crystal	symmetry	functional	result
orthorhombic Co2CuY2	Immm, no. 71	r2SCAN meta-GGA	44 component of the elastic stiffness tensor in Voigt notation 24.4 GPa; 55 component of the elastic stiffness tensor in Voigt notation 25.3 GPa; 66 component of the elastic stiffness tensor in Voigt notation 45.5 GPa
C4H7NO2S	P212121	r²SCAN+rVV10	11 component of the elastic stiffness tensor in Voigt notation 43.3 GPa; 12 component of the elastic stiffness tensor in Voigt notation 13.5 GPa; 13 component of the elastic stiffness tensor in Voigt notation 13.8 GPa; 22 component of the elastic stiffness tensor in Voigt notation 23.7 GPa; 23 component of the elastic stiffness tensor in Voigt notation 14.0 GPa; 33 component of the elastic stiffness tensor in Voigt notation 33.6 GPa